We ran r2SCAN+U on Rb2KCrOF5 [Fmm2] and found that its effective density of states in the valence band at 300 K is 4.9e+20 cm^-3, its separation of the two highest valence bands in the VBM spin channel is 1.26 eV and its absolute energy difference between the majority- and minority-spin VBMs is 1.81 eV.